Calculated properties

Mg6CdZnO8 [P4/mmm], +2% uniaxial strain along [001] by PBE -> hole mass (harmonic mean over directions) 0.631 m_e
WMoN2 [P-3m1], -1.5% uniaxial strain along [1-100] by PBE -> volume 10.1 Å³/atom
trigonal Cd2MgS3 [P3m1] by CHGNet 0.3.0+D3(BJ) (machine-learned potential) -> volume 24.2 Å³/atom
tetragonal BiClMn2 [P4mm] by rev-vdW-DF2 (remark: doubtful) -> density of states within about 0.4 eV of the Fermi level 0.694 states/eV per atom
rhombohedral La2O6SnZn [R-3] by PBEsol -> volume 12.9 Å³/atom
cubic Ir (iridium) [Fd-3m] by r2SCAN -> density of states within about 0.2 eV of the Fermi level 1.713 states/eV per atom
tetragonal FePdPt2 [P4/mmm] by PET-OMat-S (machine-learned potential) (remark: not the ground state) -> volume 14.8 Å³/atom
RbNaH2O2 [Pm], +1% biaxial strain in the (001) plane by PBE -> lowest optical phonon at the zone centre (negative if imaginary) 71.87 cm⁻¹
orthorhombic Ge3SiTi4 [Pmm2] by PBEsol -> density 5.297 g/cm³, mean distance to the nearest neighbour 2.577 Å, lattice constant a 3.507 Å, lattice constant b 6.448 Å, lattice constant c 6.065 Å, mean distance from the Ti site to its 10 nearest neighbours 2.894 Å
tetragonal Co2GeLaSi [I4mm], -2.25% biaxial strain parallel to (110), zero out-of-plane strain by PBEsol -> density of states within about 0.2 eV of the Fermi level 0.746 states/eV per atom, energy relative to the unstrained cell 15.74 meV/atom, mean in-plane stress, positive in tension -7.397 GPa
Li6O2ClBr [P4/mmm], -2% biaxial strain in the (001) plane by PBEsol -> lowest optical phonon at the zone centre (negative if imaginary) 118.0 cm⁻¹
orthorhombic Ni2Pt [Immm], under uniaxial strain of -1% in the [100] direction by PBEsol -> net magnetic moment 0.56 μB/atom